Task: estimate the HSE06 on r2SCAN geometries result for an O atom (bonded to 2 In and 1 Ga at 1.83 to 2.11 Å) in amorphous indium gallium oxide with an atomic In:Ga ratio of 1:1 (pristine structure from quench run 7) (remark: such values missed their lab check; a learned potential made the glass).
Answer: C_Q(¹⁷O) 3.99 MHz

Q: What does r2SCAN meta-GGA give for an O atom (neighbours Zn at 1.95 Å (which has 4 O), Zn at 1.95 Å (4 O), In at 2.14 Å (6 O), In at 2.29 Å (4 O); 3.68 Å from the defect) at an O vacancy holding one H (charge -1; as H on metal; the missing O was bonded to 2 In and 1 Zn; nearest metals In at 1.5 Å, In at 1.8 Å, Zn at 2.1 Å, Ga at 3.3 Å and Zn at 3.5 Å) in low-density amorphous InGaZnO4 (5.24 g/cm³) (remark: such values missed their lab check; a learned potential made the glass; it may ionize in a larger cell; metals trap two of the electrons, and in HSE06 such forms are almost never as stable as charge +1)?
A: The C_Q(¹⁷O) is -1.85 MHz and the asymmetry parameter η of the electric field gradient tensor is 0.53.

Task: estimate the LAK on r2SCAN geometries result for an O atom (bonded to 3 In and 1 Zn; 3.72 Å from the defect) at an O vacancy holding one H (charge -1; as H on metal; the missing O was bonded to 2 In and 2 Zn; nearest metals In at 2.0 Å, Zn at 2.0 Å, In at 2.1 Å, Zn at 2.3 Å and Ga at 3.4 Å) in a-InGaZnO (In:Ga:Zn = 2:1:2) (remark: such values missed their lab check; a learned potential made the glass; it may ionize in a larger cell; metals trap two of the electrons, and in HSE06 such forms are almost never as stable as charge +1).
Answer: C_Q(¹⁷O) 2.30 MHz

Q: What does r2SCAN meta-GGA give for an O atom (bonded to 2 Ga and 1 Zn at 1.87 to 2.00 Å) in a-InGaZnO (In:Ga:Zn = 2:3:1) (pristine structure from quench run 8) (remark: such values missed their lab check; a learned potential made the glass)?
A: The C_Q(¹⁷O) is 5.96 MHz and the asymmetry parameter η of the electric field gradient tensor is 0.58.

Q: What does r2SCAN meta-GGA give for an O atom (bonded to 1 In and 2 Ga; 3.86 Å from the defect) at interstitial H (charge -1; as a hydroxyl; nearest metals Ga at 2.5 Å, Ga at 2.6 Å, In at 2.9 Å, In at 3.1 Å and Ga at 3.3 Å) in amorphous indium gallium oxide with an atomic In:Ga ratio of 1:2 (remark: such values missed their lab check; a learned potential made the glass; it may ionize in a larger cell; metals trap two of the electrons, and in HSE06 such forms are almost never as stable as charge +1)?
A: The C_Q(¹⁷O) is 5.26 MHz and the asymmetry parameter η of the electric field gradient tensor is 0.27.

Q: What does HSE06 on r2SCAN geometries give for an O atom (bonded to 3 Ga at 1.84 to 2.18 Å) in a-Ga2O3 (pristine structure from quench run 8) (remark: such values missed their lab check; a learned potential made the glass)?
A: The C_Q(¹⁷O) is 5.66 MHz.

Task: estimate the LAK on r2SCAN geometries result for an O atom (bonded to 3 Ga; 3.29 Å from the defect) at an O vacancy with one H 3.9 Å away (charge -1; as H on metal; the missing O was bonded to 2 Ga and 2 Zn; the metals nearest to the vacant site are Ga at 1.4 Å, Ga at 1.7 Å, Ga at 2.1 Å, Ga at 3.0 Å and Ga at 3.6 Å) in amorphous Ga-Zn oxide (Ga:Zn = 5:1) (remark: such values missed their lab check; a learned potential made the glass; metals trap two of the electrons).
Answer: C_Q(¹⁷O) 5.03 MHz

Q: What does HSE06 on r2SCAN geometries give for an O atom (bonded to 2 In and 1 Ga at 1.80 to 2.19 Å) in amorphous In-Ga-Zn oxide (In:Ga:Zn = 3:2:1) (defect-free, quenched sample 8) (remark: such values missed their lab check; a learned potential made the glass)?
A: The C_Q(¹⁷O) is 5.05 MHz.

Q: What does HSE06 on r2SCAN geometries give for an O atom (bonded to 3 In and 1 Zn; 3.56 Å from the defect) at interstitial H (charge -1; as H on metal; nearest metals In at 2.0 Å, In at 2.0 Å, Zn at 2.6 Å, Zn at 3.0 Å and Ga at 3.2 Å) in amorphous In-Ga-Zn oxide (In:Ga:Zn = 5:1:3) (remark: such values missed their lab check; a learned potential made the glass; usually not the lowest form at this charge)?
A: The C_Q(¹⁷O) is 2.55 MHz.

Task: estimate the LAK on r2SCAN geometries result for an O atom (bonded to 2 Ga and 2 Zn; 2.86 Å from the defect) at an O vacancy holding two H (charge +2; as one H on metal and a hydroxyl; the missing O was bonded to 1 Ga and 2 Zn; nearest metals Ga at 1.7 Å, Zn at 2.1 Å, Zn at 2.1 Å, Zn at 2.9 Å and Zn at 3.8 Å) in amorphous gallium zinc oxide with an atomic Ga:Zn ratio of 1:1 (remark: such values missed their lab check; a learned potential made the glass).
Answer: C_Q(¹⁷O) 3.11 MHz

Q: What does r2SCAN meta-GGA give for an O atom (bonded to 1 In and 3 Ga; 3.17 Å from the defect) at interstitial H (charge +1; as a hydroxyl; nearest metals Ga at 2.5 Å, In at 2.6 Å, Ga at 2.6 Å, In at 2.6 Å and Ga at 2.7 Å) in amorphous In-Ga oxide (In:Ga = 1:5) (remark: such values missed their lab check; a learned potential made the glass; the sign means little, as η is near 1)?
A: The C_Q(¹⁷O) is 4.22 MHz and the asymmetry parameter η of the electric field gradient tensor is 1.

Q: What does r2SCAN meta-GGA give for an O atom (bonded to 2 Ga and 1 Zn; 3.76 Å from the defect) at an O vacancy (charge +2; the missing O was bonded to 1 In, 2 Ga and 1 Zn; nearest metals In at 2.1 Å, Zn at 2.3 Å, Ga at 2.4 Å, Ga at 2.4 Å and In at 2.8 Å) in a-InGaZnO (In:Ga:Zn = 1:3:2) (remark: such values missed their lab check; a learned potential made the glass)?
A: The C_Q(¹⁷O) is -4.73 MHz and the asymmetry parameter η of the electric field gradient tensor is 0.61.

Q: What does HSE06 on r2SCAN geometries give for an O atom (bonded to 2 In and 1 Zn; to 2 In and 2 Ga without the defect; 1.90 Å from the defect) at an O vacancy (charge +2; the missing O was bonded to 1 In and 2 Zn; nearest metals Zn at 2.0 Å, In at 2.0 Å, Zn at 2.1 Å, Ga at 3.5 Å and In at 3.7 Å) in a-InGaZnO (In:Ga:Zn = 1:2:1) (remark: such values missed their lab check; a learned potential made the glass; includes a lasting rearrangement of the glass)?
A: The C_Q(¹⁷O) is 5.92 MHz.

Task: estimate the r2SCAN meta-GGA result for an O atom (bonded to 2 In and 1 Ga at 1.87 to 2.08 Å) in amorphous In-Ga-Zn oxide (In:Ga:Zn = 3:1:1) (defect-free, quenched sample 6) (remark: such values missed their lab check; a learned potential made the glass).
Answer: C_Q(¹⁷O) 3.70 MHz and asymmetry parameter η of the electric field gradient tensor 0.73

Q: What does LAK on r2SCAN geometries give for an O atom (bonded to 2 Ga and 1 Zn; 3.02 Å from the defect) at interstitial H (charge -1; as H on metal; nearest metals Zn at 1.7 Å, Ga at 1.7 Å, Ga at 2.8 Å, Ga at 3.0 Å and Ga at 3.4 Å) in amorphous gallium zinc oxide with an atomic Ga:Zn ratio of 2:1 (remark: such values missed their lab check; a learned potential made the glass; usually not the lowest form at this charge)?
A: The C_Q(¹⁷O) is 4.53 MHz.

Q: What does r2SCAN meta-GGA give for an O atom (bonded to 3 Ga at 1.82 to 1.97 Å) in a-InGaZnO (In:Ga:Zn = 1:4:1) (pristine structure from quench run 8) (remark: such values missed their lab check; a learned potential made the glass)?
A: The C_Q(¹⁷O) is 4.04 MHz and the asymmetry parameter η of the electric field gradient tensor is 0.22.

Task: estimate the HSE06 on r2SCAN geometries result for an O atom (bonded to 2 Ga and 1 Zn; 2.57 Å from the defect) at an O vacancy with one H 2.5 Å away (charge -1; as H on metal; the missing O was bonded to 1 Ga and 2 Zn; the metals nearest to the vacant site are Zn at 1.3 Å, Ga at 1.7 Å, Ga at 2.8 Å, Zn at 2.9 Å and Zn at 3.4 Å) in a-InGaZnO (In:Ga:Zn = 1:3:6) (remark: such values missed their lab check; a learned potential made the glass; metals trap two of the electrons, and in HSE06 such forms are almost never as stable as charge +1).
Answer: C_Q(¹⁷O) 5.42 MHz

Task: estimate the r2SCAN meta-GGA result for an O atom (bonded to 2 In and 2 Zn at 2.00 to 2.22 Å) in amorphous indium zinc oxide with an atomic In:Zn ratio of 2:1 (pristine structure from quench run 4) (remark: such values missed their lab check; a learned potential made the glass).
Answer: C_Q(¹⁷O) 1.87 MHz and asymmetry parameter η of the electric field gradient tensor 0.82

Q: What does HSE06 on r2SCAN geometries give for an O atom (bonded to 1 In and 4 Zn; to 4 Zn without the defect; 3.46 Å from the defect) at interstitial H (charge +1; as a hydroxyl; nearest metals Zn at 2.3 Å, Zn at 2.3 Å, Zn at 2.6 Å, Zn at 2.6 Å and Zn at 2.7 Å) in amorphous indium zinc oxide with an atomic In:Zn ratio of 1:5 (remark: such values missed their lab check; a learned potential made the glass; the sign means little, as η is near 1)?
A: The C_Q(¹⁷O) is 1.02 MHz.

Task: estimate the HSE06 on r2SCAN geometries result for an O atom (bonded to 3 In; to 4 In without the defect; 1.44 Å from the defect) at interstitial H (charge -1; as a hydroxyl; nearest metals In at 2.5 Å, In at 2.7 Å, In at 2.8 Å, In at 2.9 Å and In at 2.9 Å) in a-In2O3 (remark: such values missed their lab check; a learned potential made the glass; it may ionize in a larger cell; metals trap two of the electrons, and in HSE06 such forms are almost never as stable as charge +1; includes a lasting rearrangement of the glass).
Answer: C_Q(¹⁷O) 3.26 MHz

Q: What does HSE06 on r2SCAN geometries give for an O atom (bonded to 2 In and 2 Ga at 1.95 to 2.31 Å) in amorphous indium gallium oxide with an atomic In:Ga ratio of 2:1 (pristine structure from quench run 5) (remark: such values missed their lab check; a learned potential made the glass)?
A: The C_Q(¹⁷O) is 3.13 MHz.

Q: What does r2SCAN meta-GGA give for an O atom (bonded to 1 In and 2 Zn; 3.49 Å from the defect) at interstitial H (charge -1; as H on metal; nearest metals Zn at 1.7 Å, In at 1.9 Å, Zn at 2.9 Å, Zn at 3.3 Å and Zn at 3.4 Å) in amorphous indium zinc oxide with an atomic In:Zn ratio of 1:1 (remark: such values missed their lab check; a learned potential made the glass; usually not the lowest form at this charge; includes a lasting rearrangement of the glass)?
A: The C_Q(¹⁷O) is 5.11 MHz and the asymmetry parameter η of the electric field gradient tensor is 0.44.

Task: estimate the HSE06 on r2SCAN geometries result for an O atom (bonded to 1 In and 2 Ga; 3.22 Å from the defect) at an O vacancy (charge +2; the missing O was bonded to 2 In and 1 Ga; nearest metals In at 2.3 Å, Ga at 2.6 Å, In at 2.8 Å, Zn at 3.0 Å and In at 3.8 Å) in a-InGaZnO (In:Ga:Zn = 4:1:1) (remark: such values missed their lab check; a learned potential made the glass; the sign means little, as η is near 1).
Answer: C_Q(¹⁷O) -5.09 MHz

Q: What does HSE06 on r2SCAN geometries give for an O atom (bonded to 1 Ga and 2 Zn; 2.82 Å from the defect) at an O vacancy holding one H (charge +1; as H on metal; the missing O was bonded to 1 Ga and 3 Zn; nearest metals Ga at 1.8 Å, Zn at 2.0 Å, Zn at 2.3 Å, Zn at 3.1 Å and Ga at 3.4 Å) in amorphous gallium zinc oxide with an atomic Ga:Zn ratio of 1:2 (remark: such values missed their lab check; a learned potential made the glass; includes a lasting rearrangement of the glass)?
A: The C_Q(¹⁷O) is 5.92 MHz.

Q: What does r2SCAN meta-GGA give for an O atom (bonded to 3 In and 1 Zn; 3.97 Å from the defect) at an O vacancy holding one H (charge +1; as H on metal; the missing O was bonded to 4 In; nearest metals In at 2.0 Å, In at 2.3 Å, In at 2.5 Å, In at 2.9 Å and Zn at 3.4 Å) in amorphous indium zinc oxide with an atomic In:Zn ratio of 5:1 (remark: such values missed their lab check; a learned potential made the glass)?
A: The C_Q(¹⁷O) is 1.77 MHz and the asymmetry parameter η of the electric field gradient tensor is 0.78.

Task: estimate the r2SCAN meta-GGA result for an O atom (bonded to 3 In at 2.09 to 2.23 Å) in amorphous In-Ga-Zn oxide (In:Ga:Zn = 5:1:6) (defect-free, quenched sample 6) (remark: such values missed their lab check; a learned potential made the glass).
Answer: C_Q(¹⁷O) 4.58 MHz and asymmetry parameter η of the electric field gradient tensor 0.82

Task: estimate the HSE06 on r2SCAN geometries result for an O atom (bonded to 2 In and 1 Zn at 1.92 to 2.04 Å) in a-InGaZnO (In:Ga:Zn = 2:1:3) (pristine structure from quench run 7) (remark: such values missed their lab check; a learned potential made the glass).
Answer: C_Q(¹⁷O) 5.52 MHz